Simulation summary

Ac2InTe in R-3m, No. 166 was studied in r²SCAN+rVV10, where its shear modulus of elasticity equals 20 GPa and its Young's modulus equals 52 GPa.

Zr15PoO32 in P1, No. 1 was studied in r²SCAN, where its shear modulus of elasticity equals 88 GPa and its Young's modulus equals 228 GPa.

ordered Mg0.2Zn0.8Te in I-4, No. 82 was studied in r²SCAN+rVV10, where its shear modulus of elasticity equals 22 GPa and its Young's modulus equals 57 GPa.

FeCo2Sn3 in Pmma, No. 51 was studied in r²SCAN, where its shear modulus of elasticity equals 53 GPa and its Young's modulus equals 135 GPa.

Within r²SCAN, GdAuIn in P-62m, No. 189 is found to have a shear modulus of elasticity of 36 GPa and a Young's modulus of 96 GPa.

Within r²SCAN, Ca5TiSn4(BO3)10 in P-1, No. 2 is found to have a shear modulus of elasticity of 64 GPa and a Young's modulus of 165 GPa.

Within r²SCAN, Sr2MgAg2 in C2/c, No. 15 is found to have a shear modulus of elasticity of 15 GPa and a Young's modulus of 40 GPa.

PdSn3 in Cmce, No. 64 was studied in PBEsol, where its shear modulus of elasticity equals 29 GPa and its Young's modulus equals 78 GPa.

Within r²SCAN, ordered Hf0.125Zr0.875 in P-6m2, No. 187 is found to have a shear modulus of elasticity of 44 GPa and a Young's modulus of 114 GPa.

Ti4BN2 in Cmcm, No. 63 was studied in r²SCAN, where its shear modulus of elasticity equals 148 GPa and its Young's modulus equals 365 GPa.

W2AlB2 in Cmmm, No. 65 was studied in r²SCAN, where its shear modulus of elasticity equals 154 GPa and its Young's modulus equals 388 GPa.

La3Pd2Cu9 in Immm, No. 71 was studied in r²SCAN, where its shear modulus of elasticity equals 35 GPa and its Young's modulus equals 94 GPa.

W8Cr in R-3, No. 148 was studied in r²SCAN, where its shear modulus of elasticity equals 153 GPa and its Young's modulus equals 395 GPa.

ordered Mg0.75Cd0.25Te in P-4m2, No. 115 was studied in r²SCAN+rVV10, where its shear modulus of elasticity equals 13 GPa and its Young's modulus equals 36 GPa.

marcasite ruthenium diphosphide was studied in r²SCAN, where its shear modulus of elasticity equals 152 GPa and its Young's modulus equals 365 GPa.

Cu4Hg8Ga3TaS16 in I-4 was studied in r²SCAN, where its shear modulus of elasticity equals 20 GPa and its Young's modulus equals 55 GPa.